Task: estimate the LAK on r2SCAN geometries result for an O atom (bonded to 3 In and 1 Ga; 3.18 Å from the defect) at interstitial H (charge -1; as a hydroxyl; nearest metals In at 2.6 Å, In at 2.7 Å, In at 2.8 Å, Zn at 3.2 Å and In at 3.2 Å) in amorphous In-Ga-Zn oxide (In:Ga:Zn = 4:1:1) (remark: such values missed their lab check; a learned potential made the glass; it may ionize in a larger cell; metals trap two of the electrons, and in HSE06 such forms are almost never as stable as charge +1).
Answer: ¹⁷O quadrupolar coupling constant C_Q 2.12 MHz

Q: What does DFT (PBEsol) give for Fe5 supported on trimethylsilylated α-cristobalite SiO₂(101) with OSiMe3 and OH surface densities of 2.4 and 2.4 nm⁻², respectively (lowest form found, unreacted with the surface) (remark: the same calculation in r2SCAN+rVV10 missed its lab check; may include a change of the surface itself; an atom lies within the surface; includes the cost of raising sunken adatoms to the surface; rests on an intact structure that is metastable against reacting with the surface)?
A: The energy released per atom when isolated adatoms aggregate into the cluster (positive if exothermic) is 2.45 eV and the single-atom removal energy, referenced to an isolated adatom on the surface is 2.78 eV.

Q: What does r2SCAN+rVV10 give for the band of the Si-H stretch of SiH bonded to three Si (one mode per cell) at the reacting site after the step BH3(g) → BH2* + H* (at neighbouring atoms of two dimers in one row (bare Si and bare Si)) on (2×1) Si(001) with H termination everywhere else (2.4 nm² cell) (remark: not checked against measurements; the product may have lower forms)?
A: The out-of-plane IR intensity per cell is 11 km/mol.

Task: estimate the DFT (r2SCAN) result for an O atom (bonded to 4 In; 3.13 Å from the defect) at interstitial H (charge -1; as a hydroxyl; nearest metals Ga at 2.6 Å, In at 2.7 Å, In at 2.7 Å, In at 2.8 Å and Ga at 3.0 Å) in a-InGaO (In:Ga = 2:1) (remark: such values missed their lab check; a learned potential made the glass; it may ionize in a larger cell; metals trap two of the electrons, and in HSE06 such forms are almost never as stable as charge +1).
Answer: ¹⁷O quadrupolar coupling constant C_Q 3.02 MHz and ηQ 0.61

Task: estimate the RPBE-D3//r2SCAN+rVV10 result for InMe3 adsorbed on AlN(10-10), with one OH on each top Al and one H on each top N (coverage 1.08 per nm², intact) (remark: not checked against measurements; the surface is metastable, as it has a lower form).
Answer: adsorption energy, defined as E(adsorbate/surface) − E(surface) − E(free adsorbate) -0.72 eV

Task: estimate the r2SCAN+rVV10 result for the reaction AsH2* + H* → AsH* + H2(g) (elimination from an adsorbed fragment; the group's H leaves with the other site's H) at the two atoms of one dimer (Ge-AsH2 and Ge-H) on otherwise H-saturated Ge(001)(2×1) (2.56 nm² cell).
Answer: ZPE correction to the barrier -0.09 eV

Task: estimate the HSE06 on r2SCAN geometries result for an In atom (bonded to 5 O; 2.59 Å from the defect) at interstitial H (charge +1; as a hydroxyl; nearest metals Ga at 2.4 Å, Ga at 2.6 Å, In at 2.6 Å, Zn at 2.8 Å and In at 3.3 Å) in amorphous In-Ga-Zn oxide (In:Ga:Zn = 1:4:1) (remark: such values missed their lab check, which had only other elements; a learned potential made the glass; includes a lasting rearrangement of the glass).
Answer: C_Q(¹¹⁵In) 257 MHz

Q: What does harmonic transition-state theory on RPBE//rev-vdW-DF2 give for the Ru(0001) surface reaction Ru(cymene)(chd)* → Ru(cyclo[C(C(CH₃)₂)CHCHC(CH₃)CHCH])(chd)* + H* in the presence of 5.7 CO per nm² (1.59 nm² cell, chd: 1,3-cyclohexadiene, cymene: p-cymene) (remark: any barrier to entering the layer is left out; may be too fast, as any rise to the separated fragments isn't counted)?
A: The log10 of the probability of reaction per impinging gas molecule at 300 °C, provided the layer does not block it is -29.5.

Task: estimate the ωB97M-V//ωB97X-D3(BJ) result for the gas-phase ligand exchange AlHF2 + SiH4 → AlH2F + SiH3F.
Answer: Eckart transmission coefficient for the highest-energy transition state at 100 °C 1, Eckart transmission coefficient for the highest-energy transition state at 200 °C 1, Eckart transmission coefficient for the highest-energy transition state at 300 °C 1 and Eckart transmission coefficient for the highest-energy transition state at 400 °C 1

Task: estimate the DFT (r2SCAN) result for substitutional palladium on the indium site in indium phosphide (net spin 2 μB at charge -1 and 1 μB at charge -2) (remark: the spin is unsure; one charge would lose its carrier to a band; this method missed its lab check).
Answer: (2-/-) double acceptor level above the valence band 1.04 eV and (2-/-) double acceptor level below the conduction band -0.01 eV

Q: What does DFT (r2SCAN) give for an In atom (with a share of the trapped electrons; neighbours O at 2.08, 2.11 and 2.18 Å; nearest metal In at 2.96 Å; 1.5 Å from the defect) at an O vacancy (charge 0; the missing O was bonded to 3 In; nearest metals In at 1.5 Å, In at 2.2 Å, In at 2.6 Å, In at 3.5 Å and Zn at 3.5 Å) in amorphous InGaZnO_x (In/Ga/Zn molar ratio 5/1/6) (remark: not checked against measurements; a learned potential made the glass; includes a lasting rearrangement of the glass; with the core hole its sign may differ)?
A: The In 1s binding energy shift without final-state effects, relative to the In average in the defect-free film is 0.42 eV and the initial-state In 1s core-level shift (CLS) from the same atom's binding energy in the pristine structure is 0.98 eV.

Task: estimate the B3LYP-D4/C-PCM result for the third transition state for Si–N bond breaking in aqueous silicon nitride etching by H2O with the aid of NH₃ (cluster model Si(NHSiH₃)₂(NH₂)-NHSiH₃) (3 further explicit waters, etchant at 1 mol/L, associative path; at this point: H transfer).
Answer: Si–N(leaving group) distance 1.951 Å and absolute value of the imaginary frequency 748 1/cm

Q: What does PBE0-D3(BJ)/SMD//B3LYP-D4 give for the aqueous cleavage of the Ti-O bond of Ti(OH)3-OTi(OH)3 (a cluster model of TiO2) by HF2⁻ (3 further explicit waters, etchant at 1 mol/L, a path on which the metal first binds the new group) (remark: this method missed its lab check; includes the metal's uptake of water; the metal may hold too few waters; forms with a further bridge, which can be much lower, were left out)?
A: The G_rel of the product complex (25 °C, reference: infinitely separated reactants) is -1.3 kJ/mol.

Q: What does DFT (PBEsol) give for the band of the rock of CH3 bonded to Si (mixed with the antisymmetric Si-C stretch of CH3 bonded to Si; the 2nd highest in wavenumber of 3 such; 2 modes per cell) at the reacting site after the step SiMe3(NMe2) → SiMe3* + NMe2* on Mo(110), with half a layer of O in threefold hollows (2×1) (1.1 nm² cell) (remark: not checked against measurements; the product may have lower forms)?
A: The out-of-plane IR intensity per cell is 18 km/mol.

Q: What does DFT (r2SCAN) give for substitutional palladium on the germanium site in zinc-blende Ge₀.₅Si₀.₅?
A: The minimum Pd–Si interatomic distance in charge state +1 is 2.36 Å and the Δr(Pd) from the lattice site, q = +1 is 0.06 Å.

Task: estimate the r2SCAN with semicore states result for a Zn atom (bonded to 4 O at 1.87 to 2.01 Å) in amorphous In-Ga-Zn oxide (In:Ga:Zn = 2:1:3) (defect-free, quenched sample 7) (remark: such values missed their lab check; a learned potential made the glass; the sign means little, as η is near 1).
Answer: ⁶⁷Zn quadrupole coupling C_Q (eQV_zz/h) 16.1 MHz

Q: What does r2SCAN + one-dimensional multiphonon theory with HSE06 coupling give for substitutional beryllium on the silicon site in 3C-silicon carbide (net spin 2 μB at charge 0 and 1 μB at charge -1) (remark: the spin is unsure; the carrier changes its orbital on the way; from an extrapolated curve; near or past the s-wave limit, so it only shows fast capture; such values missed their lab check badly, and real capture can be far faster)?
A: The σp (direct multiphonon, 300 K, q = -1) is 3.4e-13 cm².

Q: What does HSE06 on r2SCAN geometries give for an interstitial Ti atom in amorphous hydrogenated silicon carbonitride, a-SiCN:H, containing 21 at.% H (charge 0, mean over cells' lowest sites) (remark: not checked against measurements; the glass is a bond-switching model; the guest binds to a flaw of the glass in some cells)?
A: The solution energy relative to a free titanium atom is -6.49 eV.

Task: estimate the HSE06 (relaxed in HSE06) result for interstitial O₂ in amorphous Ga-Zn-O (Ga:Zn = 1:1) (at a site beside a void where it rests at charge 0 as a triplet O2 molecule, with O bonded to Zn at 2.33 Å, and O bonded to no metal, Fermi level at the conduction band minimum, against O2 gas) (remark: a learned potential made the glass; not checked against measurements, and a related check on crystals missed; without dispersion; one site in one model).
Answer: energy required to form the defect in charge state 0 0.76 eV and energy required to form the defect in charge state -1 -0.63 eV

Task: estimate the r2SCAN molecular dynamics result for the recoil ejection of F from the surface of F-modified Al(111) (14.5 F nm⁻² added to the bare surface) (kick along the outward normal to the F atom, which has 1 F-Al bond to the surface and is outermost, 0.83 nm² cell at 0 K, one trajectory after a recoil of 8.851 eV).
Answer: height gained by the fluorine atom after 5.89 fs 0.54 Å, height gained by the fluorine atom after 12.73 fs 1.07 Å, height gained by the fluorine atom after 19.51 fs 1.50 Å, height gained by the fluorine atom after 29.21 fs 2.03 Å, height gained by the fluorine atom after 40.44 fs 2.55 Å and height gained by the fluorine atom after 52.71 fs 3.06 Å

Task: estimate the r2SCAN ΔSCF result for an In atom (neighbours O at 2.12, 2.25, 2.26, 2.30 and 2.33 Å; H at 1.79 Å; nearest metal In at 3.15 Å; 1.79 Å from the defect) at interstitial H (charge -1; as H on metal; nearest metals In at 1.8 Å, Zn at 2.6 Å, In at 3.1 Å, Zn at 3.1 Å and Zn at 3.1 Å) in amorphous In-Zn oxide (In:Zn = 1:1) (remark: not checked against measurements; a learned potential made the glass; usually not the lowest form at this charge; without the cell's charged background, about 0.2 eV higher per unit of positive charge).
Answer: In 3d core-level binding energy shift relative to the In average in the defect-free film -0.34 eV

Task: estimate the HSE06 on r2SCAN geometries result for an O atom (bonded to 1 In and 3 Ga; to 1 In and 2 Ga without the defect; 3.81 Å from the defect) at an O vacancy (charge +2; the missing O was bonded to 3 In and 1 Ga; nearest metals Ga at 2.3 Å, In at 2.3 Å, In at 2.4 Å, In at 2.7 Å and Ga at 2.9 Å) in a-InGaO (In:Ga = 1:2) (remark: such values missed their lab check; a learned potential made the glass; the sign means little, as η is near 1).
Answer: ¹⁷O quadrupolar coupling constant C_Q 3.18 MHz

Q: What does RPBE ΔSCF on r2SCAN+rVV10 geometries give for an F atom (in F5W; bonded to W) of the adsorbed product of the step N-H* + WF6 → N-WF5* + HF on TiN(111) with NH adsorbed at 100% of the lattice positions that the next N atoms would occupy (coverage 1.08 per nm²) (remark: not checked against measurements; an idealized termination; the product may have lower forms; a charge-transfer final state, so the main line may lie higher)?
A: The F 1s binding energy shift relative to F bonded to W in gas-phase WF₆ (work function of the adsorbate-free surface added) is -7.09 eV.

Q: What does transition-state theory on r2SCAN+rVV10 give for one He atom in amorphous SiOCN with 11 at.% H (Si₄₀O₄₀N₁₈C₁₀H₁₄ model) (at one cell's bottleneck, in a ring of 8 Si, 2 C, 1 N and 5 O atoms, centred 2.14 Å from the nearest atom of the undisturbed glass, closest contact He to H 2.19 Å) (remark: not checked against measurements; the glass is a bond-switching model; uncertain by an order of magnitude or more; a real film may be far more permeable)?
A: The log10 permeability coefficient (mol m⁻¹ s⁻¹ Pa⁻¹) for that cell at 25 °C, dilute gas is -18.2, the log10 permeability coefficient (mol m⁻¹ s⁻¹ Pa⁻¹) for that cell at 200 °C, dilute gas is -16.2 and the log10 permeability coefficient (mol m⁻¹ s⁻¹ Pa⁻¹) for that cell at 400 °C, dilute gas is -15.2.

Q: What does LAK on r2SCAN geometries give for an In atom (bonded to 5 O; 3.95 Å from the defect) at an O vacancy holding one H (charge -1; as H on metal; the missing O was bonded to 2 In, 1 Ga and 1 Zn; nearest metals Ga at 2.1 Å, In at 2.1 Å, Zn at 2.5 Å, In at 2.5 Å and In at 3.6 Å) in amorphous InGaZnO_x (In/Ga/Zn molar ratio 3/2/1) (remark: such values missed their lab check, which had only other elements; a learned potential made the glass; metals trap two of the electrons, and in HSE06 such forms are almost never as stable as charge +1; includes a lasting rearrangement of the glass)?
A: The C_Q(¹¹⁵In) is 241 MHz.

Task: estimate the HISS result for a pair made of substitutional silicon on the hafnium site and substitutional niobium on the hafnium site in monoclinic hafnium oxide (net spin 0 μB at charge +1 and 1 μB at charge 0) (remark: the host also self-traps holes; such values missed their lab check).
Answer: free-to-bound emission linewidth at 0 K (hole capture in charge state 0) 0.59 eV

Task: estimate the DFT (r2SCAN) result for an O atom (bonded to 3 Ga; 3.27 Å from the defect) at an O vacancy holding one H (charge -1; as H on metal; the missing O was bonded to 2 Ga and 1 Zn; nearest metals Ga at 1.4 Å, Ga at 1.8 Å, Zn at 2.8 Å, Ga at 3.2 Å and Ga at 3.3 Å) in a-GaZnO (Ga:Zn = 5:1) (remark: not checked against measurements; a learned potential made the glass; metals trap two of the electrons; without the cell's charged background, about 0.2 eV higher per unit of positive charge; with the core hole its sign may differ).
Answer: O 1s binding energy shift without final-state effects, relative to the O average in the defect-free film 0.14 eV and initial-state O 1s core-level shift (CLS) from the same atom's binding energy in the pristine structure -0.06 eV

Task: estimate the ωB97X-D3(BJ) result for the transition state of the gas-phase ligand exchange Ni(CH2CHCH2)Cp + BCl3 → NiCpCl + BCl2CH2CHCH2 (triplet path).
Answer: d(Ni–C) of the breaking bond 2.09 Å, Ni-C Mayer bond order (breaking bond) 1.41, d(B–Cl) of the breaking bond 1.78 Å, B-Cl Mayer bond order (breaking bond) 1.12, d(Ni–Cl) of the forming bond 2.53 Å and Ni–Cl Mayer bond order (forming bond) 0.28

Task: estimate the RPBE on rescaled r2SCAN geometries result for a free-standing (01-12) nanofilm (thickness 0.63 nm) of trigonal Pt₂Al₃ intermetallic (P-3m1) (9 atomic layers) (remark: not checked against measurements).
Answer: formation energy per atom relative to the parent bulk crystal at 0 K 0.415 eV/atom and excess energy per unit nominal surface area at 0 K 1.29 J/m²

Q: What does rev-vdW-DF2 give for the reaction MoO2Br2* + Si* → MoO2Br* + SiBr* on Mo/Si-terminated tetragonal MoSi2(110) (remark: this method puts whole depositions too far uphill)?
A: The reaction energy for separately adsorbed reactants and products is 0.48 eV.

Task: estimate the optB88-vdW//rev-vdW-DF2 result for the reaction AlH(CH3)2* → AlH(CH3)* + CH3* on Al/Ni-terminated NiAl(110) precovered with 2.4 acac per nm² (1.64 nm² cell, acac: acetylacetonate) (remark: the same calculation in rev-vdW-DF2 missed its lab check on clean surfaces' barriers; the clean surface's cell may differ in width).
Answer: ΔETS relative to the clean surface (gas-phase reference for both) 0.09 eV

Task: estimate the hybrid DFT (HSE06) result for substitutional gold on the aluminum site in α-alumina (charge +1, spin 1/2, about C1 symmetry, nucleus: O with 3 Al at 1.86 to 2.00 Å and 1 Au at 1.97 Å, 1.97 Å from the atom with the most spin).
Answer: Np↑ − Np↓ in the atom's PAW sphere 0.020 electrons